DFT results

[DFT-r2SCAN] Rb4MoF10 (rubidium molybdenum fluoride) (Cm): NN Mo–F separation = 1.90 Å, NN Rb–F separation = 2.60 Å
[DFT-r2SCAN] Y3AgSiS7 (P63): NN Si–S separation = 2.10 Å, NN Ag–S separation = 2.42 Å, NN Y–S separation = 2.78 Å
[DFT-r2SCAN] LiSr4Rh3H12 (lithium strontium rhodium hydride) (Im-3m): NN Rh–H separation = 1.75 Å, NN Li–H separation = 2.04 Å, NN Sr–H separation = 2.68 Å
[r²SCAN+rVV10] Ca3AlSb3 (calcium aluminum antimonide) (Pnma): NN Al–Sb separation = 2.70 Å, NN Ca–Sb separation = 3.11 Å
[r²SCAN+U] Ba2BiCu4O8 (barium bismuth copper oxide) (Cmmm): NN Cu–O separation = 1.82 Å, NN Bi–O separation = 2.48 Å, NN Ba–O separation = 2.77 Å
[r²SCAN+rVV10] Ca2AsBr (C2/c): NN Ca–As separation = 2.87 Å, NN Ca–Br separation = 3.07 Å
[DFT-r2SCAN] Mg-Ag-Al compound MgAg4Al2 (R-3m): NN Ag–Al separation = 2.62 Å, NN Mg–Ag separation = 2.76 Å
[DFT-r2SCAN] Ba-Sr compound Ba5Sr (Cm): first-neighbor distance r(Ba–Ba) = 4.43 Å, NN Ba–Sr separation = 4.45 Å
[DFT-r2SCAN] Zr-Pd-Al compound Zr3Pd3Al2 (P63/mcm): first-neighbor distance r(Al–Al) = 2.65 Å, NN Zr–Pd separation = 2.71 Å
[r²SCAN+U] MnGe2O6 (C2/c): NN Ge–O separation = 1.73 Å, NN Mn–O separation = 1.82 Å
[r²SCAN+rVV10] Cs3SbO3 (P213): NN Sb–O separation = 1.94 Å, NN Cs–O separation = 2.86 Å
[DFT-r2SCAN] Ca-Ru-Sn compound Ca3Ru4Sn4 (I-43m): NN Ru–Sn separation = 2.55 Å, NN Ca–Sn separation = 3.29 Å
[DFT-r2SCAN] ordered Hf1.5Ti0.5N (Amm2): NN Ti–N separation = 2.10 Å, NN Hf–N separation = 2.21 Å
[DFT-r2SCAN] Ba2AgRuO6 (Pmmn): NN Ru–O separation = 1.90 Å, NN Ag–O separation = 2.18 Å, NN Ba–O separation = 2.73 Å
[r²SCAN+rVV10] PaOSeI (R3m): NN Pa–O separation = 2.25 Å, NN Pa–Se separation = 2.88 Å, NN O–I separation = 3.18 Å
[DFT-r2SCAN] SrLa8Ir4 (C2/m): NN La–Ir separation = 2.87 Å, NN Sr–La separation = 4.26 Å
[DFT-r2SCAN] Co2NiZnC (cobalt nickel zinc carbide) (P4/mmm): NN Co–C separation = 1.87 Å, NN Ni–C separation = 1.87 Å, NN Co–Zn separation = 2.65 Å
[DFT-r2SCAN] V12Rh3Si (vanadium rhodium silicide) (Pmmm): first-neighbor distance r(V–V) = 2.30 Å, NN V–Si separation = 2.60 Å, NN V–Rh separation = 2.62 Å
[DFT-r2SCAN] Zn-In-Ga compound ZnIn2Ga6 (P2/m): NN Zn–Ga separation = 2.66 Å, first-neighbor distance r(Ga–Ga) = 2.70 Å, NN In–Ga separation = 2.87 Å
[DFT-r2SCAN] Sc-Ir-Ga compound Sc2Ir3Ga (P-3m1): NN Ir–Ga separation = 2.67 Å, NN Sc–Ir separation = 2.67 Å
[DFT-r2SCAN] YMg2CBi (P4/mmm): NN Mg–C separation = 2.25 Å, NN Y–C separation = 2.49 Å, NN Y–Bi separation = 3.18 Å
[DFT-r2SCAN] Pd-Cu-Al compound PdCu2Al4 (I4/mmm): NN Cu–Al separation = 2.56 Å, NN Pd–Al separation = 2.56 Å
[r²SCAN+U] FrBa2Co2F9 (francium barium cobalt fluoride) (R3m): NN Co–F separation = 1.98 Å, NN Ba–F separation = 2.73 Å, NN Fr–F separation = 2.96 Å
[DFT-r2SCAN] Sr-Pt compound SrPt3 (R-3m): first-neighbor distance r(Pt–Pt) = 2.68 Å, NN Sr–Pt separation = 3.15 Å